HSE06 on r2SCAN geometries gives an O atom (bonded to 1 In and 2 Zn; 1.67 Å from the defect) at interstitial H (charge -1; as a hydroxyl; nearest metals Zn at 2.4 Å, Zn at 2.5 Å, Zn at 2.6 Å, Zn at 2.7 Å and In at 2.8 Å) in amorphous In-Ga-Zn oxide (In:Ga:Zn = 1:1:2) (remark: such values missed their lab check; a learned potential made the glass; it may ionize in a larger cell; metals trap two of the electrons, and in HSE06 such forms are almost never as stable as charge +1) a C_Q (e²qQ/h) of ¹⁷O of 3.34 MHz.

HISS gives a substitutional vanadium impurity at the Al site in w-AlN (net spin moment: 2 μB for charge 0, 3 μB for charge -1) (remark: such values missed their lab check) an E_rel (q = 0, from the q = -1 geometry) of 0.91 eV, a S (q = 0, from the q = -1 geometry) of 10, an effective phonon frequency ħΩ for charge state 0 in the 0/-1 configuration coordinate diagram of 84 meV, an E_rel (q = -1, from the q = 0 geometry) of 0.88 eV, a S (q = -1, from the q = 0 geometry) of 11 and an effective phonon frequency ħΩ for charge state -1 in the 0/-1 configuration coordinate diagram of 76 meV.

r2SCAN+rVV10 gives one Ar atom in amorphous Ga2O3 (at one cell's bottleneck, in a ring of 5 Ga and 5 O atoms, centred 1.12 Å from the nearest atom of the undisturbed glass, closest contact Ar to O 2.57 Å, at the transition state) (remark: a learned potential made the glass; bonds of the glass change; a lower path may be missing) a net Bader charge of the argon atom of -0.02 e, a maximum host-atom displacement of 1.76 Å and a glass strain energy of 2.71 eV.

optB88-vdW on rev-vdW-DF2 geometries gives an ordered monolayer of the amine C10H6F17N (R-NH2 → RNH2*, R = 1H,1H,2H,2H-perfluorodecyl) on (111) face of bare silver (3.47 molecules/nm², 1 per cell) (remark: not checked against measurements; noisy by about 0.05 eV) a surface work function prior to functionalisation of 4.77 eV.

HSE06 gives a substitutional La impurity at the Hf site paired with an O monovacancy in HfO2 (Pca21) (global-minimum configuration found for each charge state) (remark: not checked against measurements) a transition level ε(0/-1) measured from the VBM of 4.61 eV, a linear pressure coefficient of ε(0/-1) − E_VBM of 7 meV/GPa and a ∂(E_CBM − ε(0/-1))/∂P of 2 meV/GPa.

r2SCAN molecular dynamics predicts that one impact of a neutral 25 eV Ar atom on bare Al(111) slab (normally incident on a substrate at 0 K, aimed 0.1 Å off the outermost aluminum atom, along a line 0.10 Å from top-layer aluminum and 1.54 Å from aluminum 2.5 Å beneath the top, depths from the outermost substrate atom, negative on the vacuum side) (remark: one trajectory, not a mean) has a projectile depth at 68.5 fs of -0.73 Å, a projectile depth at 111.9 fs of -0.83 Å, a projectile depth at 154.7 fs of -1.24 Å, a projectile depth at 197.6 fs of -1.89 Å, a projectile depth at 256 fs of -3.18 Å and a projectile depth at 283.3 fs of -3.87 Å.

harmonic transition-state theory on optB88-vdW//rev-vdW-DF2 predicts that the reaction Zr(N(CH3)2)(Cp)* → Zr(N(CH3)2)* + (Cp)* on Al-terminated D023-ZrAl3(110) (remark: the same calculation in rev-vdW-DF2 missed its lab check on barriers) has a 200 °C forward rate constant, log10(k/s⁻¹) of -8.4, a 300 °C forward rate constant, log10(k/s⁻¹) of -4.4, a 400 °C forward rate constant, log10(k/s⁻¹) of -1.5 and a log10 of the backward rate constant in site⁻¹ s⁻¹ at 300 °C and unit coverages of 8.0.

DD-RSH-CAM predicts that a substitutional Pt impurity at the B site in zinc-blende BAs has a d_min(Pt–As), q = 0 of 2.29 Å, a Pt off-site displacement, q = 0 of 0.22 Å, a d_min(Pt–As), q = -1 of 2.29 Å and a Pt off-site displacement, q = -1 of 0.17 Å.

r2SCAN gives an interstitial O2 molecule in amorphous Ga-Zn oxide (Ga:Zn = 5:1) (at a site beside a void where it rests at charge 0 as a triplet O2 molecule, with O bonded to no metal, and O bonded to no metal) (remark: a learned potential made the glass; not checked against measurements, and a related check on crystals missed; one site in one model) an effective Hubbard correlation energy U of the defect of 0.62 eV.

HSE06 gives defect complex of an oxygen vacancy and an added nitrogen atom near the a-HfO2/a-InGa3Zn2O8 heterointerface (z = 1.4 Å into amorphous InGa3Zn2O8, with z = 0 at interface 1) (remark: one site in one model; includes a wider rearrangement of the stack; a lower state of another sort isn't counted; a lower structure may be missing; an unsure charge correction; not checked against measurements) a binding energy of N relative to a free N atom (positive if bound), charge state +2 before and after binding of 2.19 eV.

rev-vdW-DF2 predicts that the fluorine atom adsorbed on the (10-11) surface of ruthenium (F at 1.5 at./nm², strongest binding site) (remark: this method missed its lab check on pure metals) has a binding energy of F with respect to gaseous HF less half a H2 molecule, negative if exothermic of -0.60 eV.

TASK on r2SCAN geometries predicts that ZnSe (F-43m) with 6.25% of the Se atoms replaced by As (1.4×10²¹ cm⁻³) (periodic dopants in the neutral charge state, lattice vectors of the r2SCAN-relaxed undoped host, spin-orbit effects omitted) (remark: not checked against measurements) has a penetration of the Fermi level into the valence band of the impurity-free host with as many holes in a uniform negative background of 0.226 eV.

DLPNO-CCSD(T)/CBS//B3LYP-D4 plus ωB97M-V/SMD solvation with no outer waters and a literature proton hydration energy predicts that the aqueous equilibrium [Sn(C2H4O2)(OH)(H2O)2]⁺ ⇌ [Sn(C2H3O2)(OH)(H2O)] + H2O + H⁺ (ligand, in any protonation state: acetate) (remark: the same calculation in ωB97M-V/SMD missed its lab check; the method's mean absolute error on like measurements is 4.4 log units) has a dissociation constant (pKa, 25 °C) of -0.6.

rev-vdW-DF2//r2SCAN+rVV10 gives CO adsorbed on bare β-Si3N4(10-10) (coverage 0.76 per nm², intact) (remark: not checked against measurements; a bond of the surface opens) a ΔE_ads (negative means binding) of -1.65 eV.

LC-ωPBE-D3(BJ)/SMD//B3LYP-D4 with no outer waters gives the aqueous conversion of [Hf(H3SiO4)2(OH)4]²⁻ (octahedral, singlet, ligand bound by 2 O, protonated at O ×6) to [Hf(H2SiO4)(H3SiO4)(OH)3]²⁻ (octahedral, singlet, ligand bound by 3 O, protonated at O ×5) (balanced by liquid water; ligand, in any protonation state: silicate) (remark: not checked against measurements) a standard Gibbs energy difference (products − reactants) at 25 °C of 14.3 kJ mol⁻¹.

HSE06 predicts that interstitial H near the interfaces of ZrO2 on an interfacial SiO2 layer on Si(001) (0.7 Å into amorphous SiO2 from interface 2 = first SiO2/ZrO2 boundary, +1 state bonded to 1 O, -1 state bonded to 1 Si) (remark: one site in one model; includes a wider rearrangement of the stack; its depth differs with its charge; this method missed its lab check; includes rebonding) has a ΔQ between the relaxed geometries of charge states +1 and -1 of 12.7 amu^½ Å.

PBEsol ΔSCF on r2SCAN+rVV10 geometries predicts that a surface Cu atom (bonded to O; 1.1 Å below the adsorbate-free surface's top heavy atom; one of 4 alike) beside reacted 1,3-dimethylimidazol-2-ylidene (turned into C5H8N2O (with O from the slab, with no bond to the surface)) on bare, unpassivated (111) Cu2O (surface concentration Γ = 0.81 nm⁻²) (remark: its lab check passed, but had no case like this; another termination may be more stable; the surface is metastable, as it has a lower form; includes a rearrangement of the slab; other products may be lower; less sure for a transition metal in a compound) has a Cu 2p3/2 core-level shift with respect to the substrate line of 0.17 eV.

PBEsol predicts that a random distribution of I on the Mo sublattice of Mo (Im-3m) (3.0 defects per 100 lattice sites) has a root-mean-square displacement of atoms from their ideal lattice positions of 0.04 Å and a largest principal strain against the perfect crystal at equal volume, in any cell, uncertain by up to 2 points of 0.1 %.

RPBE predicts that V_Ni-mediated Ta_Ni diffusion in Ni (Fm-3m) (path: the lowest for long-range travel) (remark: this method missed its lab check) has a migration energy E_m at ΔV/V_0 = -1.5% (hydrostatic) of 1.027 eV, a migration energy E_m at ΔV/V_0 = +1.5% (hydrostatic) of 0.956 eV, an E_m at -2% biaxial (111) in-plane strain, most favourable orientation of 1.044 eV, an E_m at +2% biaxial (111) in-plane strain, most favourable orientation of 0.925 eV, an E_m under [100] uniaxial stress at -1% strain (most favourable orientation) of 0.953 eV and an E_m under [100] uniaxial stress at +1% strain (most favourable orientation) of 0.928 eV.

TASK gives an N vacancy near the interface of SiO2 on Si3N4 (model 2) (2.2 Å into the amorphous Si3N4 from interface 2, at a site bonded to 3 Si) (remark: one site in one model; the same calculation in HSE06 missed its lab check) an ε(+1/-1) − E_VBM, a-Si3N4 of 2.47 eV.

r2SCAN with half a core hole gives an O atom (neighbours Ga at 1.86 Å (which has 4 O), Ga at 1.87 Å (4 O), Ga at 1.89 Å (5 O)) in amorphous Ga-Zn mixed oxide with a molar Ga-to-Zn ratio of 2:1 (melt-quench model no. 5, without defects, 1 eV smearing, energy calibration from the experimental ZnO peak position) (remark: not checked against measurements; a learned potential made the glass) an O K-edge XANES peak height (absolute cross section, peak 1 of 2) of 1.25 Mb and an O K-edge absorption cross section at the 2nd of 2 peaks of 1.07 Mb.

transition-state theory with Eckart tunneling on PW6B95-D3(BJ)//ωB97X-D3(BJ) gives the gas-phase protolysis W(NH2)2Cl4 + NH3 → W(NH2)3Cl3 + HCl (remark: the same calculation in ωB97M-V missed its lab check on rates) a log₁₀[k_∞(100 °C)/(cm³ molec⁻¹ s⁻¹)] of -18.4, a log₁₀[k_∞(200 °C)/(cm³ molec⁻¹ s⁻¹)] of -17.4, a log₁₀[k_∞(300 °C)/(cm³ molec⁻¹ s⁻¹)] of -16.7 and a log₁₀[k_∞(400 °C)/(cm³ molec⁻¹ s⁻¹)] of -16.3.

ωB97M-V//ωB97X-D3(BJ) predicts that the reactant complex of the gas-phase ligand exchange MoH2Cl3 + AlH3 → MoH3Cl2 + AlH2Cl (doublet) (remark: not checked against measurements) has an enthalpy relative to the separated reactants at 298 K of -78.9 kJ mol⁻¹.

r2SCAN predicts that a Zn atom (bonded to 4 O at 1.92 to 2.04 Å) (the lower in coupling of 2 such) in amorphous In-Zn oxide (In:Zn = 1:3) (defect-free, quenched sample 7) (remark: such values missed their lab check; a learned potential made the glass) has a ⁶⁷Zn quadrupole coupling constant (C_Q) of -18.4 MHz and an EFG asymmetry parameter η of 0.88.

rev-vdW-DF2 predicts that the elementary step cyclo[C(CH2CH3)CH2CH2CH2CH]_ads → cyclo[C(CH2CH3)CH2CH2CHCH]_ads + H_ads at the Al-terminated NiAl(100) surface (remark: this method missed its lab check) has a barrier height from the adsorbed reactant to the transition state of 0.86 eV and a transition-state energy relative to the gas-phase reactant of -0.85 eV.

ωB97M-V/SMD//B3LYP-D4 gives the first transition state in the aqueous cleavage of the Si-O bond of Si(CH3)(OH)2-OSiH3 (a cluster model of a low-k organosilicate) by H2O2 (keeping its O-O bond) (3 further explicit waters, etchant at 1 mol/L, associative path; at this point: Si-O forms and 2 H transfers) a WBI of the Si–O bond to the leaving group of 0.57, a charge of the central Si in Knizia's intrinsic atomic orbital scheme of 1.76 e, an intrinsic atomic orbital (IAO) charge of the departing oxygen of -1.04 e and a Wiberg bond index (WBI) for the incipient Si–O bond of 0.41.

HSE06 on r2SCAN geometries predicts that an O atom (bonded to 2 Ga and 1 Zn at 1.85 to 1.97 Å) in amorphous Ga-Zn mixed oxide with a molar Ga-to-Zn ratio of 1:1 (quenched sample no. 6, free of defects) (remark: such values missed their lab check; a learned potential made the glass) has a C_Q (e²qQ/h) of ¹⁷O of 4.70 MHz.

r2SCAN molecular dynamics predicts that the O primary knock-on atom (PKA) in ZnGaInO4 (layered, Ga/Zn ordering, b < a < c, PKA with 1 Ga and 3 In nearest neighbours, 182 atoms at 0 K, fired in the [-0.05 1 0.05] direction, 39° from the closest bond, track passing 0.5 Å from the O atom 3.3 Å ahead) (remark: may be off, as a trajectory didn't conserve energy well) has a greatest distance of the primary recoil atom from its original site for an initial kinetic energy of 15.7 eV of 4.33 Å.

DD-PBE0 on r2SCAN geometries predicts that an extra Co atom in amorphous Al2SiO5 (charge -1, Fermi level at mid-gap, mean over cells' lowest sites) (remark: not checked against measurements; a learned potential made the glass) has a solution energy referenced to the isolated Co atom of 0.81 eV.

optB86b-vdW on r2SCAN geometries gives Nb on Rh's site in RhAl (Pm-3m) (rich limits set by the pure elements or spontaneous vacancies, ignoring other compounds) (remark: not checked against measurements) a solution energy of Nb under Rh-rich conditions, relative to bulk Nb of 2.70 eV and a solution energy of Nb under Al-rich conditions, relative to bulk Nb of 0.97 eV.

r2SCAN predicts that substitutional Bi paired with substitutional S in diamond-cubic Ge (Fd-3m) (at the measured lattice, charge -1, Cs symmetry, local vibrational mode: the highest of 2, an asymmetric Ge-S-Ge stretch) has a harmonic frequency of 374 1/cm, a harmonic wavenumber for a supercell of 64 lattice sites with single-k-point sampling of 381 1/cm and an ω_harm (³²S → ³⁴S at the defect S atom) of 365 1/cm.

rev-vdW-DF2 predicts that Ni_4 on fully CH3-terminated Si(111) (one CH3 on each top Si atom) (not reacted with the substrate) (remark: the same calculation in r2SCAN+rVV10 missed its lab check; an atom lies within the surface; the lowest form lies wholly beneath the top layer; the flat form isn't level) has a total energy difference, heaped or upright configuration minus flat-lying configuration of 0.28 eV.